Computed values

HSE06@PBE predicts that wurtzite MgO (P63mc) (+2.25% shear strain between [1-100] and [11-20]) has a calculated minimum vertical band gap of 5.070 eV. Experimentally, unstrained MgO (Fm-3m) has a band gap of 7.8 eV (direct).
r2SCAN gives YGaAlN<sub>3</sub> (Cm) (Cm ordered phase, 57% dissimilar pairs) a calculated energy gap of 2.8 eV.